Simulation summary

Si, Re interstitial (Re_i), charge -1, spin 1, about Td symmetry, nucleus: Re with 10 Si at 2.46 to 2.71 Å, part of the defect and with the most spin / HSE06 (remark: transition-metal guests' couplings missed their lab check; sensitive to the k-mesh; the orbital term is left out, and may be large) / isotropic ¹⁸⁷Re hyperfine coupling a -60.9 MHz / axial ¹⁸⁷Re hyperfine coupling b (A∥ = a + 2b) 0.00 MHz